Computed values

Calculations on the (11-20) surface of CdHg3ZnTe5 (space group R3m) (4.5 Å film) with DFT-LDA yield a conduction band minimum below the vacuum level of 3.62 eV. With DFT (PBEsol), we obtain for ordered In0.2Al0.8P(100) (space group I-4, No. 82) (slab thickness = 13.1 Å) (remark: doubtful: the cell isn't fully relaxed) a conduction band minimum below the vacuum level of 4.46 eV. Calculations on Cs2NaTiF6(110) (space group Fm-3m, No. 225) (slab thickness = 12.3 Å) with DFT-LDA yield a conduction band minimum below the vacuum level of 2.23 eV. With HISS, we obtain for Ga2AlB2As5(010) (space group Cm, No. 8) (slab thickness = 3.7 Å) a conduction band minimum below the vacuum level of 3.83 eV. With WC, we obtain for a film with its surfaces parallel to the (010) planes of BeZnS2 (thickness ≈ 12 Å, indexed as {10-10} in the underlying hexagonal cell, Se substituted for the outermost S) a conduction band minimum below the vacuum level of 3.03 eV. Calculations on ScZrTaO6(100) (space group P4_2nm, No. 102) (slab thickness = 7.2 Å) with WC yield a conduction band minimum below the vacuum level of 4.05 eV. With DFT (PBEsol), we obtain for Y2GeSb(001) (space group Cmcm, No. 63) (slab thickness = 4.1 Å) a conduction band minimum below the vacuum level of 3.27 eV. With hybrid DFT (HSE06), we obtain for Rb4Au2O(010) (space group C2/m, No. 12) (slab thickness = 8.7 Å) a conduction band minimum below the vacuum level of 1.35 eV. With r²SCAN+D3(BJ), we obtain for KMgSbCl6(11-20) (space group P312, No. 149) (slab thickness = 10.0 Å) a conduction band minimum below the vacuum level of 3.77 eV. Calculations on the (11-20) surface of hexagonal CsVCl3 (space group P63/mmc) (10.8 Å film) with hybrid DFT (HSE06) (remark: not the ground state) yield a conduction band minimum below the vacuum level of 1.95 eV. Calculations on a film with its surfaces parallel to the (11-20) planes of SrBiO3 (with a thickness of about 12 Å, orientation given in the ordered crystal's own axes) with HISS yield a conduction band minimum below the vacuum level of 3.72 eV. With hybrid DFT (HSE06), we obtain for triclinic copper(II) tungstate(110) (slab thickness = 10.3 Å) (remark: not the ground state) a conduction band minimum below the vacuum level of 5.08 eV. With r²SCAN+D3(BJ), we obtain for Ge9C(100) (space group Imm2, No. 44) (slab thickness = 7.7 Å) a conduction band minimum below the vacuum level of 4.59 eV. Calculations on the (110) surface of GaAlNAs (space group P2221) (7.1 Å film) with DFT-LDA yield a conduction band minimum below the vacuum level of 4.33 eV. With HSE03+SOC, we obtain for GaAl3PSb3(11-20) (space group R3m, No. 160) (slab thickness = 10.6 Å) (remark: doubtful: this k-mesh is coarse for a metal) a conduction band minimum below the vacuum level of 4.20 eV. Calculations on BeTlCl3(001) (space group C2/m, No. 12) (slab thickness = 10.5 Å) with HSEsol yield a conduction band minimum below the vacuum level of 2.53 eV.